LiGaSe₂ in Ima2, no. 46 by GGA-PBEsol (remark: doubtful: the gap is so narrow that the bands may be inverted) -> harmonic average of the effective mass of holes over crystal directions 0.444 m0
orthorhombic ZnSiN₂, uniaxial ε_[100] = +1.5%, ε⊥ = 0 by GGA-PBE -> harmonic average of the effective mass of holes over crystal directions 1.152 m0, elastic strain energy 2.209 meV atom⁻¹, uniaxial stress (tension positive) 5.255 GPa
Mg₂Cd₂SSeTe₂ in Pmm2, no. 25, under biaxial strain of -0.5% in the (001) plane by GGA-PBEsol -> harmonic average of the effective mass of holes over crystal directions 0.293 m0
HfGeSi₂O₈ in I4̄m2, no. 119 by MS2 -> harmonic average of the effective mass of holes over crystal directions 1.968 m0
SnGe₄Se₃Te₂ in R3m, no. 160 by mBJ -> harmonic average of the effective mass of holes over crystal directions 0.075 m0
SnO₂ in P6₂22, no. 180 by mBJ (remark: doubtful) -> harmonic average of the effective mass of holes over crystal directions 9.335 m0
Al4PAs3 in Pmm2, +0.75% biaxial strain in the (001) plane by GGA-PBE -> harmonic average of the effective mass of holes over crystal directions 0.262 m0
B₄N₃P in Cm, no. 8, under biaxial strain of +0.75% in the (001) plane by GFN1-xTB (tight binding) -> harmonic average of the effective mass of holes over crystal directions 0.549 m0, elastic strain energy 1.639 meV atom⁻¹, average in-plane normal stress (+ tensile, − compressive) 4.723 GPa
Mg₂SeSO₈ in Amm2, no. 38 by GGA-PBEsol -> harmonic average of the effective mass of holes over crystal directions 2.137 m0
Pb₆SiO₈ in P6₃mc, no. 186 by GGA-PBEsol (remark: doubtful) -> harmonic average of the effective mass of holes over crystal directions 2.593 m0
CsCu₂Br₃ in Cmcm, no. 63, +1% [010] uniaxial strain by GGA-PBEsol -> harmonic average of the effective mass of holes over crystal directions 1.638 m0, elastic strain energy 0.058 meV atom⁻¹, uniaxial stress (tension positive) 0.090 GPa
SnPt2S2Te3Se, sheet, +2.4% uniaxial strain along a shortest lattice vector by GGA-PBEsol (remark: doubtful) -> harmonic average of the effective mass of holes over crystal directions 0.858 m0
Mg2SSe in R3m by PBEsol+U -> harmonic average of the effective mass of holes over crystal directions 0.631 m0
Mg₄Ga₂O₇ in P6₃/mmc, no. 194, at p = 8 GPa by r2SCAN+rVV10 -> harmonic average of the effective mass of holes over crystal directions 2.576 m0
MgCdS2 in R-3m, -2.4% uniaxial strain along [11-20] by GLLB-SC -> harmonic average of the effective mass of holes over crystal directions 0.802 m0
Sr2SnS4 in Ama2, +2.4% biaxial strain in the (010) plane by GGA-PBEsol -> harmonic average of the effective mass of holes over crystal directions 0.775 m0, elastic strain energy 7.207 meV atom⁻¹, average in-plane normal stress (+ tensile, − compressive) 1.818 GPa
HfZr₂TiO₈ in P4̄2m, no. 111 by PBEsol+U (remark: doubtful) -> harmonic average of the effective mass of holes over crystal directions 2.256 m0
NaAgO in I4/mmm, no. 139 by r²SCAN -> harmonic average of the effective mass of holes over crystal directions 3.036 m0
MgZn₂Se₃ in Imm2, no. 44, uniaxial ε_[001] = +4.5%, ε⊥ = 0 by GGA-PBEsol -> harmonic average of the effective mass of holes over crystal directions 0.289 m0, elastic strain energy 10.88 meV atom⁻¹, uniaxial stress (tension positive) 3.371 GPa
ScInSnSiO₇ in P1, no. 1 by GGA-PBEsol -> harmonic average of the effective mass of holes over crystal directions 2.815 m0
RbBiS₂ in R3̄m, no. 166 by GGA-PBEsol (remark: doubtful) -> harmonic average of the effective mass of holes over crystal directions 0.903 m0
Cd₅HgS₂Se₄ in P3m1, no. 156 by PBE+D3 -> harmonic average of the effective mass of holes over crystal directions 0.191 m0
AgCd₂AlTe₄ in Amm2, no. 38 by GGA-PBEsol (remark: doubtful: the gap is so narrow that the bands may be inverted) -> harmonic average of the effective mass of holes over crystal directions 0.149 m0
Ag₂PbHfS₄ in C2/m, no. 12 by GGA-PBEsol -> harmonic average of the effective mass of holes over crystal directions 0.225 m0